Calculated properties

Ti2Cr2CN in No. 74
functional: DFT-HSE06
longitudinal sound velocity vl (polycrystalline): 9.284 km/s
polycrystalline transverse sound velocity: 5.473 km/s
Debye temperature from elastic constants: 828.6 K

Ca4Ni3PtGa2 in Cm
functional: DFT-PBEsol
longitudinal sound velocity vl (polycrystalline): 4.461 km/s
polycrystalline transverse sound velocity: 2.405 km/s
Debye temperature from elastic constants: 298.4 K

Li2AgAl3Te6 in No. 157
functional: DFT-PBEsol
longitudinal sound velocity vl (polycrystalline): 3.504 km/s
polycrystalline transverse sound velocity: 1.687 km/s
Debye temperature from elastic constants: 190.3 K

La3Zn3Si2Ge in No. 155
functional: DFT-HSE06
longitudinal sound velocity vl (polycrystalline): 5.183 km/s
polycrystalline transverse sound velocity: 3.223 km/s
Debye temperature from elastic constants: 372.5 K

ordered Ti2Mo0.5W0.5Al3 in No. 12
functional: HISS
longitudinal sound velocity vl (polycrystalline): 6.542 km/s
polycrystalline transverse sound velocity: 3.575 km/s
Debye temperature from elastic constants: 476.1 K

Y3LuSb2Te2 in Cm
functional: DFT-PBEsol
longitudinal sound velocity vl (polycrystalline): 4.063 km/s
polycrystalline transverse sound velocity: 2.284 km/s
Debye temperature from elastic constants: 249.1 K

Sc4BiAs2Te in No. 65
functional: DFT-PBEsol
longitudinal sound velocity vl (polycrystalline): 4.814 km/s
polycrystalline transverse sound velocity: 2.780 km/s
Debye temperature from elastic constants: 325.0 K

ordered Be2Zn0.5Cd0.5Se3 in No. 1
functional: DFT-PBEsol
longitudinal sound velocity vl (polycrystalline): 4.970 km/s
polycrystalline transverse sound velocity: 2.789 km/s
Debye temperature from elastic constants: 344.6 K